Simulation summary

Compound	Theory	Remark	Forward barrier E_a,fwd, referenced to the adsorbed reactant [eV]	E_TS − E(gas-phase reactant) [eV]
reaction Ir(CH2CHCHCH2)(Cp)* → Ir(cyclo[CCHCHCHCH])(CH2CHCHCH2)* + H* on Ir(100)	rev-vdW-DF2	this method missed its lab check	0.65	-0.84